Calculations on antiperovskite Ca3SbN (temperature: 300, doping: 20) with a constant relaxation time in r2SCAN with spin-orbit coupling yield a Seebeck coefficient with 10²⁰ electrons per cm³ at 300 K from the bands alone of -74 μV/K and a Seebeck coefficient with 10²⁰ holes per cm³ at 300 K from the bands alone of 58 μV/K. With a constant relaxation time in r2SCAN with spin-orbit coupling, we obtain for Zr2Ni2GaSb [I-42d, #122] (temperature: 300, doping: 20) a Seebeck coefficient with 10²⁰ electrons per cm³ at 300 K from the bands alone of -191 μV/K and a Seebeck coefficient with 10²⁰ holes per cm³ at 300 K from the bands alone of 299 μV/K. Calculations on BaZrTe3 [Pnma, #62] (temperature: 300, doping: 20) with a constant relaxation time in r2SCAN with spin-orbit coupling yield a Seebeck coefficient with 10²⁰ electrons per cm³ at 300 K from the bands alone of -133 μV/K and a Seebeck coefficient with 10²⁰ holes per cm³ at 300 K from the bands alone of 128 μV/K. Calculations on ZrSnTe4 [Cmc21] (temperature: 300, doping: 20) with a constant relaxation time in r2SCAN with spin-orbit coupling yield a Seebeck coefficient with 10²⁰ electrons per cm³ at 300 K from the bands alone of -126 μV/K and a Seebeck coefficient with 10²⁰ holes per cm³ at 300 K from the bands alone of 64 μV/K. Calculations on SrCaGe [Pnma] (temperature: 300, doping: 20) with a constant relaxation time in r2SCAN with spin-orbit coupling yield a Seebeck coefficient with 10²⁰ electrons per cm³ at 300 K from the bands alone of -54 μV/K and a Seebeck coefficient with 10²⁰ holes per cm³ at 300 K from the bands alone of 184 μV/K.